Simulation summary

r2SCAN+rVV10 run on hafnium cobalt silicide (HfCoSi) (Pnma), molybdenum replacing cobalt (MoCo), substituted fraction x = 1/8 finished: DOS near E_F (about ±0.4 eV) = 0.615 states/eV per atom
HSE06 hybrid DFT run on Y2PtSi3 (P6/mmm) finished: DOS near E_F (about ±0.4 eV) = 0.264 states/eV per atom
r2SCAN+SOC run on nickel cobalt germanide (NiCo2Ge2) (Pmma) finished: DOS near E_F (about ±0.4 eV) = 0.641 states/eV per atom
GGA-PBEsol run on Zr2AuAg intermetallic (P4mm), neutral carbon at an interstitial site (C_i), supercell size: 32 atoms finished: DOS near E_F (about ±0.4 eV) = 0.581 states/eV per atom
MS1 run on TaCr2 intermetallic (Fd-3m), platinum replacing tantalum (PtTa), substituted fraction x = 1/8 finished: DOS near E_F (about ±0.4 eV) = 0.887 states/eV per atom
HSE06 hybrid DFT run on Si2C (disilicon carbide) (Cm), sulfur replacing carbon (SC) (site 1 of 4), substituted fraction x = 1/12 finished: DOS near E_F (about ±0.4 eV) = 0.025 states/eV per atom
r2SCAN+SOC run on B20 PtAl (P213), Ga substituting for Pt, 1 in 16 finished: DOS near E_F (about ±0.4 eV) = 0.196 states/eV per atom
r2SCAN+SOC run on zirconium tantalum carbide (Zr4Ta2C5) (C2/m), sulfur replacing carbon (SC) (site 2 of 3), substituted fraction x = 1/15 finished: DOS near E_F (about ±0.4 eV) = 0.282 states/eV per atom
r2SCAN meta-GGA run on GdSn3 intermetallic (P4/mmm), yttrium replacing gadolinium (YGd), substituted fraction x = 1/8 finished: DOS near E_F (about ±0.4 eV) = 0.499 states/eV per atom, spin polarisation near the Fermi level = -0.73 %, net magnetic moment of the simulation cell (spin only) = 7.056 Bohr magnetons, maximum local spin moment = 7.199 Bohr magnetons
PBEsol+SOC run on sodium molybdenum chloride (NaMoCl6) (R-3) finished: DOS near E_F (about ±0.4 eV) = 0.511 states/eV per atom, maximum local spin moment = 0.836 Bohr magnetons, maximum absolute site-resolved orbital moment m_orb = 0.158 Bohr magnetons
GGA-PBEsol run on B1 cadmium(II) selenide, tellurium replacing selenium (TeSe), substituted fraction x = 1/27 finished: DOS near E_F (about ±0.4 eV) = 0.279 states/eV per atom
r2SCAN meta-GGA run on Rh3Ga2Al2 intermetallic (R-3m), tin replacing aluminum (SnAl), substituted fraction x = 1/8 finished: DOS near E_F (about ±0.4 eV) = 0.385 states/eV per atom
HSEsol run on AlGa7N6P2 (P3m1) finished: DOS near E_F (about ±0.4 eV) = 0.032 states/eV per atom
r2SCAN meta-GGA run on scandium aluminum silicide (Sc2AlSi2) (C2/m) finished: DOS near E_F (about ±0.4 eV) = 0.438 states/eV per atom
r2SCAN+SOC run on Ta3TiVC5 (R3m), Hf substituting for Ta (site 3 of 3), 1 in 12 (remark: doubtful: the cells may differ in a second way, such as a distortion that only some of them made, so their differences needn't come from the stated change) finished: DOS near E_F (about ±0.4 eV) = 0.315 states/eV per atom
r2SCAN+rVV10 run on Mg3HfAu4 intermetallic (P4/mmm) finished: DOS near E_F (about ±0.4 eV) = 0.431 states/eV per atom
GGA-PBEsol run on vanadium gallium carbide (V8GaC4) (P-1), neutral vanadium monovacancy (v_V) (site 4 of 4), supercell size: 26 atoms finished: DOS near E_F (about ±0.4 eV) = 0.726 states/eV per atom
GGA-PBEsol run on MoP (molybdenum monophosphide) (P3m1) finished: DOS near E_F (about ±0.4 eV) = 0.401 states/eV per atom
GGA-PBEsol run on PdNi4Cu3 intermetallic (P2/c), indium replacing palladium (InPd), substituted fraction x = 1/4 finished: DOS near E_F (about ±0.4 eV) = 1.236 states/eV per atom, net magnetic moment of the simulation cell (spin only) = 5.575 Bohr magnetons, maximum local spin moment = 0.448 Bohr magnetons
HISS run on Ba5SbP2 (Fmmm) finished: DOS near E_F (about ±0.4 eV) = 0.410 states/eV per atom
HSE06 hybrid DFT run on Pd3PtS8 (C2/m) finished: DOS near E_F (about ±0.4 eV) = 0.386 states/eV per atom
WC run on InLaGa (P-62m) finished: DOS near E_F (about ±0.4 eV) = 0.600 states/eV per atom
HSE06 hybrid DFT run on Ca2Cu4Si3P (P4mm), neutral Cu-on-Si antisite (site 3 of 3), 40-atom cell finished: DOS near E_F (about ±0.4 eV) = 0.213 states/eV per atom
r2SCAN+SOC run on Zr5Ti4Ir4 intermetallic (I4/m) finished: DOS near E_F (about ±0.4 eV) = 0.875 states/eV per atom